Calculated properties

InGaZnO4 in the amorphous phase, Ga atom (bonded to 4 O; to 5 O without the defect; 3.92 Å from the defect) at interstitial H (charge +1; as a hydroxyl; nearest metals Zn at 2.2 Å, Zn at 2.4 Å, In at 2.5 Å, Ga at 2.7 Å and Ga at 2.8 Å)
functional: DFT-r2SCAN
remark: not checked against measurements; a learned potential made the glass; without the cell's charged background, about 0.2 eV higher per unit of positive charge; with the core hole its sign may differ
initial-state Ga 1s binding energy relative to the average for gallium in the defect-free film: 0.48 eV
initial-state contribution to the Ga 1s binding energy shift, referenced to the same atom with no defect present: 0.36 eV

amorphous Ga2O3, Ga atom (bonded to 5 O; 3.35 Å from the defect) at interstitial H (charge +1; as a hydroxyl; nearest metals Ga at 2.4 Å, Ga at 2.6 Å, Ga at 2.6 Å, Ga at 3.1 Å and Ga at 3.4 Å)
functional: DFT-r2SCAN
remark: not checked against measurements; a learned potential made the glass; includes a lasting rearrangement of the glass; without the cell's charged background, about 0.2 eV higher per unit of positive charge; with the core hole its sign may differ
initial-state Ga 1s binding energy relative to the average for gallium in the defect-free film: -0.15 eV
initial-state contribution to the Ga 1s binding energy shift, referenced to the same atom with no defect present: 0.02 eV

a-InGaZnO (In:Ga:Zn = 2:2:1), Ga atom (bonded to 4 O; 2.17 Å from the defect) at interstitial H (charge +1; as a hydroxyl; nearest metals Ga at 2.2 Å, Ga at 2.5 Å, Ga at 2.7 Å, In at 2.8 Å and Ga at 3.3 Å)
functional: DFT-r2SCAN
remark: not checked against measurements; a learned potential made the glass; without the cell's charged background, about 0.2 eV higher per unit of positive charge; with the core hole its sign may differ
initial-state Ga 1s binding energy relative to the average for gallium in the defect-free film: 0.03 eV
initial-state contribution to the Ga 1s binding energy shift, referenced to the same atom with no defect present: 0.44 eV

amorphous gallium zinc oxide with an atomic Ga:Zn ratio of 2:1, Ga atom (bonded to 4 O; 3.65 Å from the defect) at an O vacancy holding one H (charge +1; as H on metal; the missing O was bonded to 2 Ga and 2 Zn; nearest metals Ga at 1.8 Å, Zn at 2.1 Å, Ga at 2.4 Å, Zn at 2.6 Å and Ga at 3.4 Å)
functional: DFT-r2SCAN
remark: not checked against measurements; a learned potential made the glass; without the cell's charged background, about 0.2 eV higher per unit of positive charge; with the core hole its sign may differ
initial-state Ga 1s binding energy relative to the average for gallium in the defect-free film: 0.16 eV
initial-state contribution to the Ga 1s binding energy shift, referenced to the same atom with no defect present: 0.03 eV

amorphous In-Ga-Zn oxide (In:Ga:Zn = 2:1:1), Ga atom (with a share of the trapped electrons; neighbours O at 1.84, 1.86 and 1.94 Å; nearest metal Ga at 2.47 Å; 2.68 Å from the defect) at an O vacancy holding one H (charge -1; as H on metal; the missing O was bonded to 1 In, 1 Ga and 2 Zn; nearest metals In at 1.8 Å, Zn at 2.0 Å, Zn at 2.3 Å, Ga at 2.7 Å and Ga at 3.5 Å)
functional: DFT-r2SCAN
remark: not checked against measurements; a learned potential made the glass; it may ionize in a larger cell; metals trap two of the electrons, and in HSE06 such forms are almost never as stable as charge +1; without the cell's charged background, about 0.2 eV higher per unit of positive charge; with the core hole its sign may differ
initial-state Ga 1s binding energy relative to the average for gallium in the defect-free film: -0.24 eV
initial-state contribution to the Ga 1s binding energy shift, referenced to the same atom with no defect present: -0.17 eV

a-InGaZnO (In:Ga:Zn = 1:3:2), Ga atom (bonded to 4 O; 2.81 Å from the defect) at an O vacancy holding one H (charge +1; as H on metal; the missing O was bonded to 1 In and 2 Ga; nearest metals Ga at 1.8 Å, In at 2.1 Å, Ga at 2.8 Å, Ga at 3.2 Å and Ga at 3.2 Å)
functional: DFT-r2SCAN
remark: not checked against measurements; a learned potential made the glass; without the cell's charged background, about 0.2 eV higher per unit of positive charge; with the core hole its sign may differ
initial-state Ga 1s binding energy relative to the average for gallium in the defect-free film: 0.36 eV
initial-state contribution to the Ga 1s binding energy shift, referenced to the same atom with no defect present: -0.11 eV

amorphous gallium zinc oxide with an atomic Ga:Zn ratio of 5:1, Ga atom (neighbours O at 1.85, 1.85 and 1.91 Å; H at 1.55 Å; nearest metal Ga at 2.73 Å; 1.55 Å from the defect) at interstitial H (charge -1; as H on metal; nearest metals Ga at 1.5 Å, Ga at 2.0 Å, Ga at 3.2 Å, Zn at 3.3 Å and Ga at 3.6 Å)
functional: DFT-r2SCAN
remark: not checked against measurements; a learned potential made the glass; usually not the lowest form at this charge; includes a lasting rearrangement of the glass; without the cell's charged background, about 0.2 eV higher per unit of positive charge; with the core hole its sign may differ
initial-state Ga 1s binding energy relative to the average for gallium in the defect-free film: 0.12 eV
initial-state contribution to the Ga 1s binding energy shift, referenced to the same atom with no defect present: -0.16 eV

a-InGaZnO (In:Ga:Zn = 3:1:1), Ga atom (bonded to 4 O; 2.93 Å from the defect) at an O vacancy holding two H (charge +2; as one H on metal and a hydroxyl; the missing O was bonded to 2 In and 2 Zn; nearest metals In at 2.0 Å, Zn at 2.2 Å, In at 2.4 Å, Zn at 2.7 Å and Zn at 3.1 Å)
functional: DFT-r2SCAN
remark: not checked against measurements; a learned potential made the glass; without the cell's charged background, about 0.2 eV higher per unit of positive charge; with the core hole its sign may differ
initial-state Ga 1s binding energy relative to the average for gallium in the defect-free film: 0.14 eV
initial-state contribution to the Ga 1s binding energy shift, referenced to the same atom with no defect present: 0.03 eV

a-InGaZnO (In:Ga:Zn = 1:1:2), Ga atom (bonded to 4 O; 3.28 Å from the defect) at interstitial H (charge -1; as a hydroxyl; nearest metals Ga at 2.4 Å, In at 2.6 Å, Zn at 2.9 Å, Ga at 3.1 Å and Ga at 3.3 Å)
functional: DFT-r2SCAN
remark: not checked against measurements; a learned potential made the glass; metals trap two of the electrons, and in HSE06 such forms are almost never as stable as charge +1; includes a lasting rearrangement of the glass; without the cell's charged background, about 0.2 eV higher per unit of positive charge; with the core hole its sign may differ
initial-state Ga 1s binding energy relative to the average for gallium in the defect-free film: 0.07 eV
initial-state contribution to the Ga 1s binding energy shift, referenced to the same atom with no defect present: -0.27 eV

amorphous In-Ga oxide (In:Ga = 1:1), Ga atom (bonded to 4 O; 3.03 Å from the defect) at interstitial H (charge +1; as a hydroxyl; nearest metals In at 2.6 Å, In at 2.7 Å, In at 2.7 Å, In at 3.0 Å and Ga at 3.0 Å)
functional: DFT-r2SCAN
remark: not checked against measurements; a learned potential made the glass; includes a lasting rearrangement of the glass; without the cell's charged background, about 0.2 eV higher per unit of positive charge; with the core hole its sign may differ
initial-state Ga 1s binding energy relative to the average for gallium in the defect-free film: -0.12 eV
initial-state contribution to the Ga 1s binding energy shift, referenced to the same atom with no defect present: -0.23 eV

amorphous In-Ga-Zn oxide (In:Ga:Zn = 3:1:2), Ga atom (bonded to 4 O; 3.40 Å from the defect) at interstitial H (charge -1; as H on metal; nearest metals Zn at 1.6 Å, Zn at 1.7 Å, Ga at 3.1 Å, In at 3.3 Å and In at 3.3 Å)
functional: DFT-r2SCAN
remark: not checked against measurements; a learned potential made the glass; usually not the lowest form at this charge; without the cell's charged background, about 0.2 eV higher per unit of positive charge; with the core hole its sign may differ
initial-state Ga 1s binding energy relative to the average for gallium in the defect-free film: -0.38 eV
initial-state contribution to the Ga 1s binding energy shift, referenced to the same atom with no defect present: -0.05 eV

a-InGaZnO (In:Ga:Zn = 2:3:1), Ga atom (with a share of the trapped electrons; neighbours O at 1.93, 1.95 and 1.99 Å; nearest metal Zn at 2.51 Å; 1.77 Å from the defect) at an O vacancy holding one H (charge -1; as H on metal; the missing O was bonded to 1 In, 2 Ga and 1 Zn; nearest metals Zn at 1.5 Å, Ga at 1.8 Å, Ga at 2.1 Å, Zn at 2.6 Å and In at 3.6 Å)
functional: DFT-r2SCAN
remark: not checked against measurements; a learned potential made the glass; metals trap two of the electrons, and in HSE06 such forms are almost never as stable as charge +1; without the cell's charged background, about 0.2 eV higher per unit of positive charge; with the core hole its sign may differ
initial-state Ga 1s binding energy relative to the average for gallium in the defect-free film: -0.44 eV
initial-state contribution to the Ga 1s binding energy shift, referenced to the same atom with no defect present: -0.55 eV

a-InGaZnO (In:Ga:Zn = 1:2:1), Ga atom (neighbours O at 1.83, 1.84, 1.93, 1.96 and 2.20 Å; nearest metal Ga at 3.01 Å; 2.26 Å from the defect) at interstitial H (charge +1; as a hydroxyl; nearest metals Ga at 2.3 Å, Zn at 2.4 Å, Ga at 2.5 Å, Zn at 2.7 Å and Ga at 2.9 Å)
functional: DFT-r2SCAN
remark: not checked against measurements; a learned potential made the glass; without the cell's charged background, about 0.2 eV higher per unit of positive charge; with the core hole its sign may differ
initial-state Ga 1s binding energy relative to the average for gallium in the defect-free film: 0.18 eV
initial-state contribution to the Ga 1s binding energy shift, referenced to the same atom with no defect present: 0.48 eV

a-InGaZnO (In:Ga:Zn = 1:1:4), Ga atom (bonded to 4 O; 3.91 Å from the defect) at an O vacancy (charge +2; the missing O was bonded to 1 In, 1 Ga and 1 Zn; nearest metals Ga at 1.9 Å, In at 2.1 Å, Zn at 2.3 Å, Zn at 3.2 Å and Zn at 3.3 Å)
functional: DFT-r2SCAN
remark: not checked against measurements; a learned potential made the glass; includes a lasting rearrangement of the glass; without the cell's charged background, about 0.2 eV higher per unit of positive charge; with the core hole its sign may differ
initial-state Ga 1s binding energy relative to the average for gallium in the defect-free film: 0.20 eV
initial-state contribution to the Ga 1s binding energy shift, referenced to the same atom with no defect present: 0.02 eV

amorphous In-Ga-Zn oxide (In:Ga:Zn = 1:3:6), Ga atom (bonded to 4 O; 2.21 Å from the defect) at interstitial H (charge -1; as H on metal; nearest metals Ga at 1.7 Å, Zn at 1.8 Å, Ga at 2.2 Å, Ga at 2.6 Å and In at 3.5 Å)
functional: DFT-r2SCAN
remark: not checked against measurements; a learned potential made the glass; usually not the lowest form at this charge; without the cell's charged background, about 0.2 eV higher per unit of positive charge; with the core hole its sign may differ
initial-state Ga 1s binding energy relative to the average for gallium in the defect-free film: -0.36 eV
initial-state contribution to the Ga 1s binding energy shift, referenced to the same atom with no defect present: -0.06 eV

a-InGaZnO (In:Ga:Zn = 4:2:3), Ga atom (bonded to 5 O; 3.96 Å from the defect) at an O vacancy holding two H (charge 0; as two H on metals; the missing O was bonded to 3 In; nearest metals In at 2.0 Å, In at 2.2 Å, In at 2.3 Å, Ga at 3.0 Å and Zn at 3.1 Å)
functional: DFT-r2SCAN
remark: not checked against measurements; a learned potential made the glass; with the core hole its sign may differ
initial-state Ga 1s binding energy relative to the average for gallium in the defect-free film: 0.05 eV
initial-state contribution to the Ga 1s binding energy shift, referenced to the same atom with no defect present: -0.05 eV

a-InGaZnO (In:Ga:Zn = 2:1:3), Ga atom (bonded to 5 O; to 4 O without the defect; 3.46 Å from the defect) at interstitial H (charge -1; as a hydroxyl; nearest metals Zn at 2.4 Å, Zn at 2.5 Å, In at 2.6 Å, In at 2.6 Å and In at 2.7 Å)
functional: DFT-r2SCAN
remark: not checked against measurements; a learned potential made the glass; metals trap two of the electrons, and in HSE06 such forms are almost never as stable as charge +1; includes a lasting rearrangement of the glass; without the cell's charged background, about 0.2 eV higher per unit of positive charge; with the core hole its sign may differ
initial-state Ga 1s binding energy relative to the average for gallium in the defect-free film: 0.09 eV
initial-state contribution to the Ga 1s binding energy shift, referenced to the same atom with no defect present: -0.04 eV

amorphous In-Ga-Zn oxide (In:Ga:Zn = 3:2:1), Ga atom (bonded to 5 O; 2.80 Å from the defect) at interstitial H (charge -1; as a hydroxyl; nearest metals Zn at 2.3 Å, Ga at 2.5 Å, In at 2.7 Å, In at 2.7 Å and In at 2.7 Å)
functional: DFT-r2SCAN
remark: not checked against measurements; a learned potential made the glass; it may ionize in a larger cell; metals trap two of the electrons, and in HSE06 such forms are almost never as stable as charge +1; includes a lasting rearrangement of the glass; without the cell's charged background, about 0.2 eV higher per unit of positive charge; with the core hole its sign may differ
initial-state Ga 1s binding energy relative to the average for gallium in the defect-free film: -0.13 eV
initial-state contribution to the Ga 1s binding energy shift, referenced to the same atom with no defect present: -0.10 eV

amorphous indium gallium oxide with an atomic In:Ga ratio of 2:1, Ga atom (bonded to 4 O; 3.96 Å from the defect) at an O vacancy holding one H (charge +1; as H on metal; the missing O was bonded to 3 In and 1 Ga; nearest metals In at 2.1 Å, Ga at 2.1 Å, In at 2.4 Å, In at 2.6 Å and In at 3.3 Å)
functional: DFT-r2SCAN
remark: not checked against measurements; a learned potential made the glass; without the cell's charged background, about 0.2 eV higher per unit of positive charge; with the core hole its sign may differ
initial-state Ga 1s binding energy relative to the average for gallium in the defect-free film: -0.06 eV
initial-state contribution to the Ga 1s binding energy shift, referenced to the same atom with no defect present: -0.17 eV

amorphous indium gallium oxide with an atomic In:Ga ratio of 1:5, Ga atom (bonded to 4 O; 2.90 Å from the defect) at interstitial H (charge -1; as a hydroxyl; nearest metals Ga at 2.4 Å, Ga at 2.7 Å, In at 2.7 Å, Ga at 2.9 Å and Ga at 3.6 Å)
functional: DFT-r2SCAN
remark: not checked against measurements; a learned potential made the glass; metals trap two of the electrons, and in HSE06 such forms are almost never as stable as charge +1; includes a lasting rearrangement of the glass; without the cell's charged background, about 0.2 eV higher per unit of positive charge; with the core hole its sign may differ
initial-state Ga 1s binding energy relative to the average for gallium in the defect-free film: -0.14 eV
initial-state contribution to the Ga 1s binding energy shift, referenced to the same atom with no defect present: -0.02 eV

amorphous Ga-Zn oxide (Ga:Zn = 1:1), Ga atom (bonded to 4 O; 2.43 Å from the defect) at interstitial H (charge +1; as a hydroxyl; nearest metals Ga at 2.4 Å, Ga at 2.6 Å, Zn at 2.6 Å, Zn at 2.6 Å and Zn at 2.6 Å)
functional: DFT-r2SCAN
remark: not checked against measurements; a learned potential made the glass; includes a lasting rearrangement of the glass; without the cell's charged background, about 0.2 eV higher per unit of positive charge; with the core hole its sign may differ
initial-state Ga 1s binding energy relative to the average for gallium in the defect-free film: -0.31 eV
initial-state contribution to the Ga 1s binding energy shift, referenced to the same atom with no defect present: 0.08 eV

a-InGaZnO (In:Ga:Zn = 5:1:3), Ga atom (bonded to 4 O; 3.66 Å from the defect) at interstitial H (charge +1; as a hydroxyl; nearest metals Zn at 2.3 Å, In at 2.6 Å, In at 2.7 Å, In at 2.7 Å and Zn at 3.0 Å)
functional: DFT-r2SCAN
remark: not checked against measurements; a learned potential made the glass; without the cell's charged background, about 0.2 eV higher per unit of positive charge; with the core hole its sign may differ
initial-state Ga 1s binding energy relative to the average for gallium in the defect-free film: 0.48 eV
initial-state contribution to the Ga 1s binding energy shift, referenced to the same atom with no defect present: 0.11 eV